Simulation summary

Zr-substituted perovskite SrTiO₃ (1 Zr on Ti sites per 4 formula units), (001) epitaxy on SrVO₃, misfit fully accommodated elastically, film symmetry P4 by DFT-LDA (remark: not checked against measurements; for one orientation of the dopants) -> calculated band gap 2.23 eV
Ruddlesden-Popper Sr3Ti2O7 with 2 Al for Ti and 1 O vacancy in 2 formula units, lowest arrangement found, stress-free, space group Cmmm by HSE06 on r²SCAN+rVV10 geometries (remark: not checked against measurements) -> calculated band gap 4.21 eV
perovskite SrTiO3 with 1 La for Sr and 1 Al for Ti in 4 formula units, lowest arrangement found, (001) film clamped to the lattice of LaNiO3, space group P2 by GGA-PBEsol (remark: not checked against measurements; for one orientation of the dopants) -> calculated band gap 2.08 eV
tetragonal (P42/nmc) ZrO2 with Y on 12.5% of the cation sites and F on 6.25% of the anion sites, stress-free, one quasi-random Zr28Y4O60F4 cell by HSE06 on r²SCAN+rVV10 geometries (remark: not checked against measurements) -> calculated band gap (counting any defect levels) 5.79 eV
monoclinic (P21/c) HfO2 with Si on 6.25% of the cation sites, clamped to the polar phase's (001) plane at +2% biaxial strain, in its own lowest orientation, one quasi-random Hf30Si2O64 cell by DFT-LDA (remark: not checked against measurements) -> calculated band gap (counting any defect levels) 4.01 eV
Ga-doped polar orthorhombic ZrO₂ (Pca2₁) with Ga on 12.5% of cation sites and charge-compensating vacancies on 3.12% of O sites, (001) film, in-plane biaxial strain 0%, a single quasi-random Zr₂₈Ga₄O₆₂ configuration by r²SCAN (remark: not checked against measurements; the polar phase is strongly distorted) -> calculated band gap (counting any defect levels) 4.29 eV
α-PbO2-type TiO2 with 1 Ca for Ti and 2 Ta for Ti in 8 formula units, lowest arrangement found, stress-free, space group C2 by HSE06 on r²SCAN+rVV10 geometries (remark: not checked against measurements; functionals give different forms of the α-PbO2-type cell; the α-PbO2-type cell's phonons weren't tested) -> calculated band gap 4.42 eV
Y-doped polar orthorhombic HfO₂ (Pca2₁) with Y on 12.5% of cation sites and charge-compensating vacancies on 3.12% of O sites, stress-free, Hf₂₈Y₄O₆₂ SQS supercell, one configuration by DFT-LDA (remark: not checked against measurements) -> calculated band gap (counting any defect levels) 3.83 eV
yttrium- and fluorine-doped tetragonal ZrO₂ (space group P42/nmc) with Y on 6.25% of the cation sites and F on 3.12% of the anion sites, stress-free, Zr₃₀Y₂O₆₂F₂ SQS supercell, one configuration by HSE06 on r²SCAN+rVV10 geometries (remark: not checked against measurements) -> calculated band gap (counting any defect levels) 5.73 eV
bilayer van der Waals heterostructure of PtSe₂ on ZrS₂ in the antiparallel AbC BaC configuration, stacking sequence read from the bottom up, capital letters denote anions, lattice-matched by strain by DFT-LDA (remark: not checked against measurements) -> calculated band gap 0.19 eV
layered hexagonal (held flat) Al0.75Sc0.25N with Ge on 12.5% of the cation sites and compensating vacancies on 4.17% of the cation sites, stress-free, one quasi-random Al28Sc12Ge6N48 cell by HSE06 on r²SCAN+rVV10 geometries (remark: this method missed its lab check) -> calculated band gap (counting any defect levels) 3.35 eV
yttrium-doped wurtzite GaN (33.3% of cation sites), (0001) film with ε_xx = ε_yy = +3% in the film plane, one Ga₃₂Y₁₆N₄₈ SQS supercell, all dipoles reversed together via the layered hexagonal structure by HSE06 on r²SCAN+rVV10 geometries -> calculated band gap (at the transition state) 2.32 eV